MgYPt2 (P4/mmm), (110)-oriented surface, d_slab = 4.9 Å
functional: r2SCAN
surface energy: 1.10 J/m2

HfTa5Mo6 (Immm), (001)-oriented surface, d_slab = 20.4 Å
functional: HSE06
remark: doubtful: it includes the strain energy of another functional's geometry
surface energy: 2.93 J/m2

Mg5VRh6 (Cmmm), (010)-oriented surface, d_slab = 12.9 Å
functional: vdW-DF-C09
remark: doubtful: it includes the strain energy of another functional's geometry
surface energy: 1.79 J/m2

Ti3In2Se6 (C2/m), (010)-oriented surface, d_slab = 5.3 Å
functional: MACE-MPA-0 (machine-learned potential)
surface energy: 0.50 J/m2

Ti3Nb2Ru5 (P4/mmm), (101)-oriented surface, d_slab = 9.0 Å
functional: r2SCAN+SOC
remark: doubtful: it includes the strain energy of another functional's geometry
surface energy: 2.89 J/m2

Y3PdAl5 (P-62m), (10-10) surface, 18.1 Å film
functional: r2SCAN
surface energy: 1.50 J/m2

MgHfZn (P4/nmm), (100)-oriented surface, d_slab = 8.0 Å
functional: HSEsol+SOC
remark: doubtful: it includes the strain energy of another functional's geometry
surface energy: 1.52 J/m2

VMo5 (Cmmm), (100)-oriented surface, d_slab = 4.4 Å
functional: PET-OMat-S (machine-learned potential)
surface energy: 2.69 J/m2